Calculated properties

SiO2(101) (I-42d) grown on trigonal CaMg2Bi2(10-11) by r²SCAN+rVV10 with HSE06 band edges → hole barrier from SiO2 into CaMg2Bi2 -5.79 eV, electron barrier from CaMg2Bi2 into SiO2 1.47 eV
tetragonal ZnP2(001) grown on rhombohedral Sb2Te3(0001) by r²SCAN+rVV10 with HSE06 band edges → hole barrier from ZnP2 into Sb2Te3 -0.427 eV, electron barrier from Sb2Te3 into ZnP2 1.49 eV
cubic K2PtCl6(100) grown on rhombohedral IrF3(10-11) by r²SCAN+rVV10 with HSE06 band edges → hole barrier from K2PtCl6 into IrF3 -0.920 eV, electron barrier from IrF3 into K2PtCl6 -1.23 eV
tetragonal Ba2ZrO4(110) grown on trigonal CaCd2Sb2(10-11) by r²SCAN+rVV10 with HSE06 band edges → hole barrier from Ba2ZrO4 into CaCd2Sb2 -3.60 eV, electron barrier from CaCd2Sb2 into Ba2ZrO4 0.433 eV
Pm-3m RbMnF3(100) on Fm-3m SrS(100) by r²SCAN+rVV10 with HSE06 band edges → hole barrier from RbMnF3 into SrS -1.15 eV, electron barrier from SrS into RbMnF3 0.923 eV
rhombohedral CuRhO2(10-14) grown on cubic Si(110), fit 2 by r²SCAN+rVV10 with HSE06 band edges → hole barrier from CuRhO2 into Si -0.853 eV, electron barrier from Si into CuRhO2 0.322 eV
tetragonal Cu2HgSiTe4(001) grown on P-AuBr(001) by r²SCAN+rVV10 with HSE06 band edges → hole barrier from Cu2HgSiTe4 into AuBr 1.42 eV, electron barrier from AuBr into Cu2HgSiTe4 -0.388 eV
C2/m Al2O3(100) on F-43m InP(100), fit 2 by r²SCAN+rVV10 with HSE06 band edges → hole barrier from Al2O3 into InP -3.11 eV, electron barrier from InP into Al2O3 2.15 eV
cubic ZrO2(110) grown on orthorhombic Ge2ON2(110) by r²SCAN+rVV10 with HSE06 band edges → hole barrier from ZrO2 into Ge2ON2 -0.725 eV, electron barrier from Ge2ON2 into ZrO2 -0.189 eV
orthorhombic YAlO3(100) grown on cubic BaSnO3(110) by r²SCAN+rVV10 with HSE06 band edges → hole barrier from YAlO3 into BaSnO3 0.193 eV, electron barrier from BaSnO3 into YAlO3 4.96 eV
cubic CdS(100) grown on orthorhombic As2O5(100) by r²SCAN+rVV10 with HSE06 band edges → hole barrier from CdS into As2O5 1.54 eV, electron barrier from As2O5 into CdS -0.135 eV
I4mm BaSrTi2O6(110) [perovskite (100)] on Pmc21 InGaN2(100) [wurtzite (11-20)] by r²SCAN+rVV10 with HSE06 band edges → hole barrier from BaSrTi2O6 into InGaN2 -1.47 eV, electron barrier from InGaN2 into BaSrTi2O6 0.239 eV
Pm-3m RbMnF3(111) on P63/mmc MoSe2(0001) by r²SCAN+rVV10 with HSE06 band edges → hole barrier from RbMnF3 into MoSe2 -1.88 eV, electron barrier from MoSe2 into RbMnF3 2.21 eV
tetragonal Cu2WS4(001) grown on tetragonal AlInAs2(001) [zincblende (100)] by r²SCAN+rVV10 with HSE06 band edges → hole barrier from Cu2WS4 into AlInAs2 -1.64 eV, electron barrier from AlInAs2 into Cu2WS4 -0.737 eV
rhombohedral CdCN2(11-20) grown on wurtz-stannite Cu2CdSiS4(010) by r²SCAN+rVV10 with HSE06 band edges → hole barrier from CdCN2 into Cu2CdSiS4 -0.402 eV, electron barrier from Cu2CdSiS4 into CdCN2 0.838 eV
orthorhombic Rh2O3(100) grown on hexagonal ZnO(11-20) by r²SCAN+rVV10 with HSE06 band edges → hole barrier from Rh2O3 into ZnO 1.14 eV, electron barrier from ZnO into Rh2O3 1.18 eV